DFT results

[r2SCAN] thoreaulite (SnTa2O6): density ρ = 8.20 g/cm³, E_hull (compound itself excluded from the hull) = -28 meV per atom, cohesive energy per atom = 6.77 eV/atom
[r²SCAN+U] trigonal Nb2V4O9 [P3c1]: bulk modulus B = 174 GPa